- Hf3SnSe8 (P-3m1, no. 164), neutral vacant Se site (next to 3 Hf), 36-atom supercell: rev-vdW-DF2 density of states within about 0.4 eV of the Fermi level 0.143 states/eV per atom
- beta-tin Ge (I41/amd, no. 141): GGA-PBE density of states within about 0.4 eV of the Fermi level 0.424 states/eV per atom
- CoNi4Al3Si2 (Amm2, no. 38): BLYP density of states within about 0.4 eV of the Fermi level 0.411 states/eV per atom, spin polarisation near the Fermi level -3.94 %, largest spin moment on one atom 0.267 μB
- MgCu2-type YNi2: revPBE density of states within about 0.4 eV of the Fermi level 0.714 states/eV per atom
- PtSeTe (P3m1): r²SCAN (remark: doubtful) density of states within about 0.4 eV of the Fermi level 0.260 states/eV per atom
- WSiC2 (P3m1): r²SCAN+D3(BJ) density of states within about 0.4 eV of the Fermi level 0.355 states/eV per atom
- gamma-brass Ir2Zn11, neutral vacant Zn site (12-fold site), 26-atom supercell: GGA-PBEsol (remark: doubtful) density of states within about 0.4 eV of the Fermi level 0.400 states/eV per atom
- ZrCl3 (P63/mcm, no. 193): revPBE density of states within about 0.4 eV of the Fermi level 0.314 states/eV per atom
- HfZr5N6 (P-6m2, no. 187): GGA-PBE density of states within about 0.4 eV of the Fermi level 0.274 states/eV per atom
- HgPb3S4 (Pm-3m, no. 221): SCAN density of states within about 0.4 eV of the Fermi level 0.160 states/eV per atom
- TaWS4 (P-3m1, no. 164), neutral vacant S site (site 1 of 4), 36-atom supercell: LAK density of states within about 0.4 eV of the Fermi level 0.250 states/eV per atom
- W2Ge3 (I4/mmm, no. 139), neutral vacant Ge site (14-fold site), 25-atom supercell: GGA-PBEsol density of states within about 0.4 eV of the Fermi level 0.580 states/eV per atom
- Be (P63/mmc, no. 194): WC density of states within about 0.4 eV of the Fermi level 0.067 states/eV per atom
- ZnNi2O4 (Fd-3m): LDA density of states within about 0.4 eV of the Fermi level 0.596 states/eV per atom, spin polarisation near the Fermi level 64.86 %, largest spin moment on one atom 0.681 μB
- Hf4ZrN5 (R-3m, no. 166), neutral C interstitial, 30-atom supercell: AM05 density of states within about 0.4 eV of the Fermi level 0.275 states/eV per atom
- Si3CGe2 (I-4m2, no. 119), neutral vacant Ge site, 30-atom supercell: GFN1-xTB (tight binding) density of states within about 0.4 eV of the Fermi level 0.047 states/eV per atom